DFT results

scandium trialuminide in Pm$\bar{3}$m, no. 221, point defect Al$_{\mathrm{Sc}}$
functional: r2SCAN + dilute-defect thermodynamics
remark: not checked against measurements
effective formation energy at low temperature (stoichiometric crystal): 1.82 eV

breakdown of Si(CH$_{3}$)(CHCH$_{2}$) already adsorbed on copper (111) into SiCHCH$_{2}$* and CH$_{3}$*
functional: r2SCAN+rVV10//rev-vdW-DF2
remark: the same calculation in rev-vdW-DF2 missed its lab check
activation barrier from the adsorbed reactant: 1.32 eV

gas-phase dissociative ionization e⁻ + InMe2(SiMe3) → InMe(SiMe3) + CH3⁺ + 2 e⁻
functional: r2SCAN-D4//ωB97X-D3(BJ)
remark: not checked against measurements
thermochemical threshold energy at 0 K: 12.53 eV

short-circuited W(110)/wurtzite AlN(0001)/W(110) capacitor, 8 cation planes thick, bcc W strained to fit the film, abrupt single-domain model, polarized from bottom to top, with one N moved from the film's outermost layer into the electrode at the bottom interface, one per 42 Å², neutral cell, planes counted from the interface that the polarization points away from
functional: r2SCAN+rVV10
remark: not checked against measurements
out-of-plane polar cation-anion offset in cation plane 2: 0.59 Å
out-of-plane polar cation-anion offset in cation plane 3: 0.60 Å
out-of-plane polar cation-anion offset in cation plane 4: 0.60 Å
out-of-plane polar cation-anion offset in cation plane 5: 0.60 Å
out-of-plane polar cation-anion offset in cation plane 6: 0.60 Å
out-of-plane polar cation-anion offset in cation plane 7: 0.60 Å